DFT results

r²SCAN+rVV10 gives non-crystalline GeTeS (atomic ratio Ge:Te:S = 19:72:9) (remark: a learned potential made the glass; its conductivities tend to be high) a 300 K min. thermal conductivity (Cahill-Pohl) of 0.22 W/m·K, a high-temperature limit of the Cahill-Pohl minimum thermal conductivity of 0.23 W/m·K, a longitudinal acoustic velocity of 2.10 km/s and a shear wave speed of 1.11 km/s.